Formula; Symmetry; Theory; Density of states at the Fermi level [per eV per atom]
TiCuSn2 intermetallic; No. 129; r2SCAN; 0.66
Mg2IrCu; P4/mmm; r2SCAN; 0.30